{"formula": "Ti2Ta2Ir", "sg": "I4/mmm", "xc": "r2SCAN", "n(Ti 3d) per atom summed over filled states": 2.9, "occupied Ti 3d band center relative to the Fermi level [eV]": -1.85, "n(Ta 5d) per atom summed over filled states": 4.1, "occupied Ta 5d band center relative to the Fermi level [eV]": -1.75, "n(Ir 5d) per atom summed over filled states": 8.0, "occupied Ir 5d band center relative to the Fermi level [eV]": -3.48}
{"formula": "Ni4In3Ga2", "sg": "C2/m", "xc": "r2SCAN", "real permittivity ε′ at 633 nm": -1.4, "dielectric loss factor ε″ at 633 nm wavelength": 16}
{"formula": "Ge2ON2", "sg": "Cc", "xc": "r2SCAN", "mean atoms-in-molecules (AIM) basin volume for Ge [Å^3]": 8.5, "mean atoms-in-molecules (AIM) basin volume for O [Å^3]": 16.6, "mean atoms-in-molecules (AIM) basin volume for N [Å^3]": 16.3}
{"formula": "C26H20CoN10S2", "sg": "C2/m", "xc": "r²SCAN+rVV10", "principal EFG component V_zz at the Co site [×10²¹ V/m²]": 11.9, "η of the EFG at Co": 0.20, "magnitude of the Co quadrupole coupling constant [MHz]": 121, "highest nuclear quadrupole resonance frequency of cobalt [MHz]": 25.9, "principal EFG component V_zz at the S site [×10²¹ V/m²]": 21.3, "η of the EFG at S": 0.02}
{"formula": "MgPdAu2", "sg": "I-4m2", "xc": "r2SCAN", "reflectance (λ = 450 nm) [%]": 51, "reflectance (λ = 550 nm) [%]": 57, "reflectance (λ = 633 nm) [%]": 64, "reflectance (λ = 650 nm) [%]": 65}
{"formula": "Sc2IrCuIn4", "sg": "Amm2", "xc": "r2SCAN", "principal EFG component V_zz at the Cu site [×10²¹ V/m²]": 2.49, "η of the EFG at Cu": 0.59, "magnitude of the Cu quadrupole coupling constant [MHz]": 13.3, "highest nuclear quadrupole resonance frequency of copper [MHz]": 7.00}
{"formula": "Rb2GdInO4", "sg": "P-3m1", "xc": "r2SCAN", "mean Gd spin magnetic moment including the spin polarization it induces [Bohr magnetons]": 7}
{"formula": "CsCl-type NdTl", "xc": "r2SCAN", "real permittivity ε′ at 633 nm": -5.5, "dielectric loss factor ε″ at 633 nm wavelength": 25}